Computed values

Crystal, Space group, Theory, Computed band gap [eV]
Ag8Zn3CoSc4F28, P-1, HSE06 hybrid DFT, 3.19